First-principles data

[r2SCAN on r2SCAN+rVV10 geometries] NH2/H-terminated AlN(10-10) (one NH2 on each top-layer Al, one H on each top-layer N), surface N atom (bonded to 2 H and Al, and to Si of the adsorbate; 0.1 Å above the adsorbate-free surface's top heavy atom; one of 2 alike) beside intact adsorbed SiCl4, surface coverage 1.08 nm⁻²: net Bader charge of the nitrogen atom in the ground state = -1.64 e, net Bader charge of the core-ionized nitrogen atom, core-hole charge included = -1.47 e
[r2SCAN] wurtzite GaN, V(N)–Li(Ga) complex, charge -1, atom: N with 3 Ga at 1.88 to 1.90 Å and 1 Li at 1.95 Å, 2.0 Å from the defect (remark: the vacancy's electrons may be shared out unevenly): net Bader charge on N in the ground state = -1.67 e, change in N Bader charge relative to the perfect crystal = -0.06 e
[r2SCAN on r2SCAN+rVV10 geometries] clean β-Si3N4(10-10) surface, surface N atom (bonded to 3 Si; 2.0 Å below the adsorbate-free surface's top heavy atom; N-Si 1.76 to 1.77 Å) beside intact adsorbed O3, surface coverage 0.76 nm⁻² (remark: a bond of the surface opens): net Bader charge of the nitrogen atom in the ground state = -2.30 e, net Bader charge of the core-ionized nitrogen atom, core-hole charge included = -1.74 e